Simulation summary

| Compound | Space group | Case | Theory | CO adsorption energy (BEEF-vdW) [eV] |
|---|---|---|---|---|
| NbPd2 | Immm | (001) surface | BEEF-vdW, on RPBE's structures | -1.40 |
| W4B3 (001) surface | C2/m | - | BEEF-vdW, on RPBE's structures | -1.93 |
| Sr2GaSi (001) surface | Amm2 | - | BEEF-vdW, on RPBE's structures | -0.67 |
| Y2AgSe (010) surface | Cmcm | - | BEEF-vdW, on RPBE's structures | -0.67 |
| TaV2 (110) surface | I4/mmm | slab: large | BEEF-vdW, on RPBE's structures | -2.53 |
| AlB2-type TiB2 | P6/mmm | (10-11) surface | BEEF-vdW, on RPBE's structures | -1.35 |
| AlV2O4 (001) surface | Fd-3m | - | BEEF-vdW, on RPBE's structures | -1.14 |
| Zr2TaC2 | P3m1 | (0001) surface, slab: large | BEEF-vdW, on RPBE's structures | -2.78 |
| tetragonal Mo5Si3 (001) surface | - | - | BEEF-vdW, on RPBE's structures | -1.82 |
| Zr2N (110) surface | P4_2/mnm | - | BEEF-vdW, on RPBE's structures | -2.26 |
| W6Mo (21-31) surface | R-3 | - | BEEF-vdW, on RPBE's structures | -1.67 |
| Ta2Nb2C3 | C2/m | (31-1) surface | BEEF-vdW, on RPBE's structures | -2.00 |
| L12 YPt3 | Pm-3m | (111) surface | BEEF-vdW, on RPBE's structures | -1.62 |
| Pt3Ge (110) surface | C2/m | - | BEEF-vdW, on RPBE's structures | -1.58 |
| MnP-type PtGe (011) surface | - | - | BEEF-vdW, on RPBE's structures | -0.47 |
| HfMoSi (210) surface | Pnma | - | BEEF-vdW, on RPBE's structures | -2.04 |